amorphous InZnO_x (In/Zn = 1/3), Zn atom (bonded to 4 O; 3.35 Å from the defect) (the lower in shift of 2 such) at an O vacancy (charge +2; the missing O was bonded to 1 In and 3 Zn; nearest metals Zn at 1.7 Å, In at 2.0 Å, Zn at 2.6 Å, Zn at 3.1 Å and Zn at 3.2 Å)
functional: DFT-r2SCAN
remark: not checked against measurements; a learned potential made the glass; without the cell's charged background, about 0.2 eV higher per unit of positive charge; with the core hole its sign may differ
Zn 1s BE shift (initial state only) vs. mean Zn BE of the defect-free film: -0.09 eV
initial-state Zn 1s core-level binding energy shift relative to the same atom in the defect-free structure: -0.04 eV

hexagonal BN, Mg in an interstitial position (Mgᵢ)
functional: r²SCAN+rVV10 with HSE06 band edges
remark: a lower state may be missing; the carriers may be the host's own; an unsure finite-size correction; the host's gap may be too narrow
trap level E_t − E_v (+2/+1): 3.78 eV
trap depth E_c − E_t (+2/+1): 1.73 eV

the gas-phase abstraction SiH2Cl2 + CH3 → SiH2Cl + CH3Cl
functional: transition-state theory with Eckart tunneling on r²SCAN-D4//ωB97X-D3(BJ)
log10 k at 100 °C (high-pressure limit, k in cm³ molecule⁻¹ s⁻¹): -28.8
log10 k at 200 °C (high-pressure limit, k in cm³ molecule⁻¹ s⁻¹): -25.2
log10 k at 300 °C (high-pressure limit, k in cm³ molecule⁻¹ s⁻¹): -22.8
log10 k at 400 °C (high-pressure limit, k in cm³ molecule⁻¹ s⁻¹): -21.1

amorphous InGaZnO4 (cooled at 270 K/ps), O vacancy (charge +1; the missing O was bonded to 1 In, 1 Ga and 1 Zn; nearest metals Zn at 1.7 Å, Ga at 2.1 Å, In at 2.5 Å, Ga at 3.2 Å and Ga at 3.5 Å)
functional: LAK on r²SCAN geometries
remark: not checked against measurements; a learned potential made the glass; this form is never the stable one in HSE06
second-moment width √M_2 of the full In, Ga and H ESR hyperfine envelope: 43.4 mT
standard deviation of the complete electron paramagnetic resonance line shape from hyperfine coupling to all indium, gallium and hydrogen nuclei but the single largest contributor: 10.2 mT
spin participation ratio (as a fraction of a cell of about 170 atoms): 0.053

monoclinic HfO₂ (space group P2₁/c, #14), Os atom occupying a Hf lattice site (Os_Hf), spin-polarized, total moment 1 μB at charge state +3 and 2 μB at charge state +2
functional: DFT-r2SCAN
remark: such values missed their lab check
1D effective phonon energy ħΩ, charge +3, +3/+2 CCD: 30 meV
E_rel (q = +2, from the q = +3 geometry): 0.75 eV
HR factor, q = +2, starting at the q = +3 geometry: 18
1D effective phonon energy ħΩ, charge +2, +3/+2 CCD: 32 meV
emission linewidth at 0 K for electron capture by the +3 charge state: 0.47 eV

Mo (space group Im-3m), S trapped at a vacancy, S next to 13 Mo
functional: r²SCAN+rVV10 on rescaled r²SCAN geometries
remark: not checked against measurements
binding energy of interstitial sulfur to the vacancy excluding ZPE (positive for attraction): 5.88 eV
vacancy trap binding energy for the sulfur interstitial (attraction positive, r2SCAN ZPVE included): 5.93 eV

Ag-decorated Σ5 (310)[001] symmetric tilt GB in face-centred cubic Cu, substituted for Cu, areal solute concentration 2.47 atoms/nm²
functional: PBEsol + Landauer transport
remark: the same calculation in r2SCAN missed its lab check on pure metals' clean boundaries
additional specific resistance due to the solute: 0.015 fΩ m²
RA: 0.167 fΩ m²
mean electron reflection probability: 16.1 %
G/A (Landauer): 0.9630 ×10¹⁵ S/m²

amorphous oxide with a metal composition of In:Ga:Zn = 4:2:3, O atom (bonded to 2 In and 1 Ga; 3.68 Å from the defect) at an O vacancy holding one H (charge -1; as H on metal; the missing O was bonded to 1 In, 1 Ga and 2 Zn; nearest metals Ga at 1.7 Å, Zn at 2.1 Å, In at 2.5 Å, Zn at 2.9 Å and Zn at 3.5 Å)
functional: HSE06 on r²SCAN geometries
remark: such values missed their lab check; a learned potential made the glass; it may ionize in a larger cell; metals trap two of the electrons, and in HSE06 such forms are almost never as stable as charge +1
NQCC C_Q for ¹⁷O: -4.34 MHz

bare (100) face of TiN vs. amorphous SiO₂ with 4.1 OH per nm², initial uptake of HfCl4 after the inhibitor (dimethylamino)trimethylsilane (100 Pa; a layer with a one-molecule gap in each cell wherever it stays), precursor partial pressure 10 Pa
functional: transition-state theory on optB88-vdW//r²SCAN+rVV10 (no better than guessing on published processes)
remark: r2SCAN+rVV10 missed its lab check on sticking probabilities; first steps on ideal surfaces, not a film's selectivity; one patch of a glass that a learned potential made; the slab has a lower form; this approach missed its lab check on selectivity; uptake on SiO2 may be too high; uptake on TiN(100) may be too high
log10(rate on TiN(100) / rate on SiO₂) at 150 °C: 0.4
log10(rate on TiN(100) / rate on SiO₂) at 250 °C: 1.0

gaseous CoO(OH), name: hydroxooxocobalt
functional: r²SCAN-D4//ωB97X-D3(BJ)
remark: the triplet is spin-contaminated, so the true gap may differ much
triplet energy relative to the quintet (without ZPE): 0.82 eV

the aqueous equilibrium [TiO(H2O)5]²⁺ + C4H6O6 ⇌ [TiO(C4H6O6)(H2O)4]²⁺ + H2O, ligand, in any protonation state: L-tartrate
functional: PBE0-D3(BJ)/SMD//B3LYP-D4 with 12 explicit outer waters
remark: not checked against measurements, and ωB97M-V/SMD's mean absolute error on binding constants is 1.8 log units
base-10 logarithm of the equilibrium constant at 25 °C: 0.8

Al₈Mo₃ (space group C2/m, #12), grain-boundary-free, perfectly rough surfaces (p = 0), orientationally averaged
functional: r²SCAN + SOC + a Boltzmann size-effect model
remark: not checked against measurements; its bulk resistivity comes from a calculation that missed its lab check; it has a gap in HSE06, so may be no metal
ρ(295 K) of a square wire, w = h = 5 nm: 1390 micro-ohm cm
ρ(295 K) of a square wire, w = h = 10 nm: 857 micro-ohm cm
ρ(295 K) of a square wire, w = h = 20 nm: 568 micro-ohm cm
ρ(295 K) of a square wire, w = h = 50 nm: 374 micro-ohm cm

gas-phase reaction Ta2Cl10 → 2 TaCl5
functional: ωB97M(2)//PBE0-D3(BJ)
remark: not checked against measurements
heat of dissociation at 298 K: 74.7 kJ/mol

AlF₂I* -> AlFI* + F* on γ-TiAl(110) with Al termination
functional: harmonic transition-state theory on RPBE//rev-vdW-DF2
log10 of the forward rate constant in s⁻¹ at 200 °C: 6.9
log10 of the forward rate constant in s⁻¹ at 300 °C: 8.0
log10 of the forward rate constant in s⁻¹ at 400 °C: 8.8
log10 of the reverse rate coefficient in s⁻¹ per surface site at 300 °C, for unit coverages of the reacting species: 11.3
log10 of the reaction probability per gas-surface collision at 300 °C: 0.0

the hcp Ru(0001) / 2 atomic planes of bcc Ta(110) / hcp Ru(0001) junction, listed from the bottom up, matched at 11:9:11 surface cells, strained by up to 0.1%, each crystal's close-packed rows turned from the last one's by 5° then 5°
functional: LAK + Landauer transport
remark: the same calculation in r2SCAN missed its lab check on sharp joins of pure metals; an idealized interface
RA: 1.50 fΩ m²
mean electron reflection probability: 71.8 %
G/A (Landauer): 0.4777 ×10¹⁵ S/m²

reaction WOF₄* + B* → WOF₃* + BF* on the W(110) surface
functional: optB88-vdW//rev-vdW-DF2
remark: this method puts whole depositions too far uphill
reaction energy with each species adsorbed separately: -1.19 eV

Heusler ScNi₂In
functional: DFT-HSE06
remark: not checked against measurements; this method has a lower state, which isn't used
resistivity–mean free path product, constant-λ approximation: 9.06 ×10⁻¹⁶ Ω m²

PtSi (space group Pnma), randomly placed interstitial O atoms, 12.0 per 100 lattice sites
functional: LDA on PBEsol geometries
remark: the perfect host distorts too; the lattice partly rebuilt itself on relaxing; a cell changed shape, which a film might not allow; not fully relaxed
DOS at E_F: 0.25 states/(eV atom)

RuSb (space group Pnma)
functional: r²SCAN + SOC + Boltzmann transport
remark: the same calculation in r2SCAN missed its lab check; the mean free path is too short for Boltzmann transport to be reliable
phonon-limited electron mean free path at 295 K along the a axis, calculated as ρλ divided by the phonon-limited resistivity: 1.51 nm
electron mean free path λ along b at 295 K, from the ρλ product and the phonon-limited resistivity: 2.53 nm
electron mean free path in the c direction at 295 K, as the ρλ product over the electron-phonon resistivity: 1.96 nm
current-weighted average electronic mean free path in the a direction at 295 K: 1.86 nm
electron mean free path along [010], weighted by contribution to the current, at 295 K: 2.98 nm
current-weighted electron MFP along c at 295 K: 2.24 nm

aluminum substituting for indium together with added hydrogen near the amorphous HfO₂/amorphous In₂O₃ interface, in the amorphous In₂O₃, 3.0 Å away from interface 1
functional: DFT-HSE06
remark: one site in one model; shallow levels aren't counted
thermodynamically stable charge state with E_F at the valence band maximum of amorphous In₂O₃: 3 e
q at E_F = E_CBM of amorphous In₂O₃: 1 e

neutral Kr atom interacting with a neutral Tl atom in vacuum, pair energy minus the sum of the isolated-atom energies, lowest state found
functional: scalar-relativistic PBE0
remark: not checked against measurements
E_int at R = 0.8 Å: 667.1 eV
E_int at R = 0.9 Å: 413.3 eV
E_int at R = 1 Å: 261.2 eV

gas-phase conversion of Ga(CH₃)₃ to Ga(SiH₃)(CH₃)₂ via silylation by Si₂H₆ with release of SiH₃CH₃
functional: r²SCAN-D4//ωB97X-D3(BJ)
remark: not checked against measurements
enthalpy of activation at 298 K (singlet pathway, from separated reactants): 117.4 kJ/mol

amorphous oxide with a metal composition of In:Ga:Zn = 5:1:3, O atom (bonded to 4 In; 3.98 Å from the defect) at an O vacancy holding two H (charge +2; as one H on metal and a hydroxyl; the missing O was bonded to 3 In and 1 Zn; nearest metals In at 2.0 Å, In at 2.5 Å, In at 2.6 Å, Zn at 2.6 Å and In at 3.6 Å)
functional: HSE06 on r²SCAN geometries
remark: such values missed their lab check; a learned potential made the glass
NQCC C_Q for ¹⁷O: -2.25 MHz

neutral Ag atom interacting with a neutral W atom in vacuum, in the lowest electronic state located
functional: scalar-relativistic r²SCAN
splitting between the two lowest-energy electron configurations found (R = 0.9 Å): 0.13 eV
splitting between the two lowest-energy electron configurations found (R = 1 Å): 0.13 eV
splitting between the two lowest-energy electron configurations found (R = 1.1 Å): 0.11 eV
splitting between the two lowest-energy electron configurations found (R = 1.2 Å): 0.02 eV
splitting between the two lowest-energy electron configurations found (R = 1.3 Å): 0.01 eV
splitting between the two lowest-energy electron configurations found (R = 1.4 Å): 0.08 eV

oxygen vacancy in amorphous In–Ga–Zn–O (In:Ga:Zn = 1:4:1), independent structural model 6 with 174 atoms
functional: HSE06 (relaxed in HSE06)
remark: a learned potential made the glass; not checked against measurements; the RPA puts such levels lower in energy
CTL (+2/0) depth from the CBM, most stable site at each charge: 0.31 eV

a free-standing (101) film of 6 cation layers cut from tetragonal (P42/nmc) ZrO2, indexed on a 3.6 × 3.6 × 5.2 Å cell, bare, doped with 1 Ti for Zr per 45 Å² cell, dopants in the outermost cation layer
functional: PBEsol on r²SCAN+rVV10 geometries
remark: the same calculation in r2SCAN+rVV10 missed its lab check
energy of Ti segregation from the film's central layers (negative if exothermic): -0.041 eV per Ti

O vacancy near the interface of m-HfO₂(001) on a-SiO₂, 6.0 Å into the amorphous SiO2 from interface 1, total charge 0, reaction: Si-Si + a free H atom → Si• + H-Si, or a bridge of H
functional: r²SCAN+rVV10 + transition-state theory with a kT/h prefactor
remark: one path at one site in one model; not checked against measurements
base-10 logarithm of the reverse rate constant (s⁻¹) including zero-point energy at 125 °C: 6.0
base-10 logarithm of the reverse rate constant (s⁻¹) including zero-point energy at 400 °C: 9.1

a free-standing (001) film of 6 cation layers cut from polar orthorhombic (Pca21) HfO2, polar axis c, 1×2 cell, with 2 × (OH⁻ added on the positive face and H⁺ added on the negative face), doped with 1 Ba for Hf and 1 O vacancy per 52 Å² cell, dopants in the outermost cation layer at the polarization's negative face
functional: r²SCAN+rVV10
remark: this method missed its lab check; the doped film is only metastable with the dopants in the middle; includes a lasting rearrangement of the host with the dopants in the middle
segregation energy from the film's middle (negative if favorable): -2.896 eV per Ba

wurtzite GaN doped with Hf (6.25% of cation sites), charge-compensated by cation vacancies (2.08% of cation sites), zero pressure, single Ga₄₄Hf₃N₄₈ SQS realization, uniform (no nucleation or domain walls) switching through the layered hexagonal structure
functional: DFT (LDA)
remark: the same calculation in r2SCAN+rVV10 missed its lab check; real films switch at far lower fields
intrinsic coercive field for forward switching, from the steepest slope of the energy path: 32.0 MV/cm
intrinsic coercive field for backward switching, from the steepest slope of the energy path: 32.0 MV/cm

Ru(0001) fully covered with fcc-site H, reacted atomic N (turned into NH (with H from the slab, on Ru)), surface concentration Γ = 0.99 nm⁻²
functional: r²SCAN on r²SCAN+rVV10 geometries
remark: other products may be lower
work function of the adsorbate-covered surface: 4.67 eV

t-phase ZrO₂ (space group P42/nmc) with 6.25 cation% Ti, polar-phase (001) in-plane lattice, ε_∥ = 0%, this phase in its lowest-energy epitaxial orientation, single quasirandom Zr₃₀Ti₂O₆₄ supercell
functional: DFT-PBEsol
remark: the same calculation in r2SCAN+rVV10 missed its lab check
energy relative to the polar orthorhombic Pca2_1 film: 21.8 meV per formula unit

gaseous SiHBr, name: bromosilylene
functional: r²SCAN-D4//ωB97X-D3(BJ)
remark: this method's mean absolute error is over its lab check's limit
VIE: 9.07 eV